Tl2CdGeSe4 (I-42m): theory against experiment

### Lattice constant c
| source | value | notes |
|---|---|---|
| r2SCAN | 6.788 Å | calculated |
| HSE06 | 6.805 Å | calculated |
| expt. | 6.723 Å | tetragonal |